{"compound": "ScRh6C2Se2", "space_group": "Pm, monoclinic", "system": "+3% (010) biaxial strain, out-of-plane dimension fixed", "method": "PET-MAD-S 1.6 (machine-learned potential)", "energy relative to the unstrained cell [meV/atom]": 17.28, "mean in-plane stress, positive in tension [GPa]": 5.698}
{"compound": "Cd2HgS3", "space_group": "I-4m2, tetragonal", "system": "+2% (001) biaxial strain, out-of-plane dimension fixed", "method": "PET-OMat-S+D3(BJ) (machine-learned potential)", "energy relative to the unstrained cell [meV/atom]": 7.392, "mean in-plane stress, positive in tension [GPa]": 2.214}